We ran r²SCAN on iridium diselenide (Pnma, orthorhombic) and found that its V_zz(Ir) is 11.3 ×10²¹ V/m², its asymmetry parameter of the electric field gradient at Ir is 0.68, its Ir quadrupolar coupling constant C_Q (absolute value) is 222 MHz and its highest NQR transition frequency for Ir is 120 MHz.
When the scandium gold antimonide Sc5Au2Sb (I4/mcm, tetragonal) is calculated with r²SCAN, the V_zz(Au) is -20.8 ×10²¹ V/m², the asymmetry parameter of the electric field gradient at Au is 0.98, the Au quadrupolar coupling constant C_Q (absolute value) is 275 MHz and the highest NQR transition frequency for Au is 158 MHz.
We ran r²SCAN on the Nb-Pd-Au compound Nb5Pd4Au (P4/mmm, tetragonal) and found that its V_zz(Au) is -18.8 ×10²¹ V/m², its asymmetry parameter of the electric field gradient at Au is 0.00, its Au quadrupolar coupling constant C_Q (absolute value) is 249 MHz and its highest NQR transition frequency for Au is 125 MHz.
When the Sr-Au compound SrAu2 (Imma, orthorhombic) is calculated with r²SCAN, the V_zz(Au) is 20.3 ×10²¹ V/m² and the asymmetry parameter of the electric field gradient at Au is 0.14.
We ran r²SCAN on Ba2AlIr3O12 (R-3m) and found that its V_zz(Ir) is -24.8 ×10²¹ V/m², its asymmetry parameter of the electric field gradient at Ir is 0.26, its Ir quadrupolar coupling constant C_Q (absolute value) is 489 MHz and its highest NQR transition frequency for Ir is 247 MHz.
When the Ca-Pt-Au compound CaPtAu (Imma, orthorhombic) is calculated with r²SCAN, the V_zz(Au) is -31.7 ×10²¹ V/m², the asymmetry parameter of the electric field gradient at Au is 0.25, the Au quadrupolar coupling constant C_Q (absolute value) is 419 MHz and the highest NQR transition frequency for Au is 212 MHz.
We ran r²SCAN on MgPtIn5 (P4/mmm) and found that its V_zz(Pt) is 4.38 ×10²¹ V/m² and its asymmetry parameter of the electric field gradient at Pt is 0.00.
When the Y-Rh-Au-Al compound Y2RhAuAl4 (Amm2, orthorhombic) is calculated with r²SCAN, the V_zz(Au) is 16.7 ×10²¹ V/m², the asymmetry parameter of the electric field gradient at Au is 0.21, the Au quadrupolar coupling constant C_Q (absolute value) is 221 MHz and the highest NQR transition frequency for Au is 111 MHz.
We ran r²SCAN on the Ti-Mo-Au compound Ti3MoAu (Cmcm, orthorhombic) and found that its V_zz(Au) is -1.46 ×10²¹ V/m² and its asymmetry parameter of the electric field gradient at Au is 0.40.
We ran r²SCAN on the thulium osmium boride TmOsB2 (Pnma, orthorhombic) and found that its V_zz(Os) is 16.9 ×10²¹ V/m², its asymmetry parameter of the electric field gradient at Os is 0.69, its Os quadrupolar coupling constant C_Q (absolute value) is 352 MHz, its highest NQR transition frequency for Os is 190 MHz and its V_zz(B) is 0.38 ×10²¹ V/m².
We ran r²SCAN on the Zr-Au-Zn compound Zr3AuZn3 (Imm2, orthorhombic) and found that its V_zz(Au) is 35.9 ×10²¹ V/m², its asymmetry parameter of the electric field gradient at Au is 0.13, its Au quadrupolar coupling constant C_Q (absolute value) is 475 MHz and its highest NQR transition frequency for Au is 238 MHz.
When the Y-Rh-Pt compound Y5RhPt2 (Pbam, orthorhombic) is calculated with r²SCAN, the V_zz(Pt) is -1.96 ×10²¹ V/m² and the asymmetry parameter of the electric field gradient at Pt is 0.49.
We ran r²SCAN on Pt2SnGe2 (C2/m) and found that its V_zz(Pt) is -12.4 ×10²¹ V/m² and its asymmetry parameter of the electric field gradient at Pt is 0.28.
We ran r²SCAN on the praseodymium titanium germanide PrTiGe (P4/nmm, tetragonal) and found that its V_zz(Ti) is -0.68 ×10²¹ V/m², its asymmetry parameter of the electric field gradient at Ti is 0.84, its Ti quadrupolar coupling constant C_Q (absolute value) is 4.04 MHz, its highest NQR transition frequency for Ti is 0.800 MHz, its V_zz(Ge) is 3.27 ×10²¹ V/m² and its asymmetry parameter of the electric field gradient at Ge is 0.07.
We ran r²SCAN on Sc4Pt2Al (R-3m) and found that its V_zz(Pt) is -1.42 ×10²¹ V/m² and its asymmetry parameter of the electric field gradient at Pt is 0.00.
When the silver gold antimonide Ag6Au2Sb (Immm, orthorhombic) is calculated with r²SCAN, the V_zz(Au) is 2.86 ×10²¹ V/m², the asymmetry parameter of the electric field gradient at Au is 0.22, the Au quadrupolar coupling constant C_Q (absolute value) is 37.9 MHz and the highest NQR transition frequency for Au is 19.1 MHz.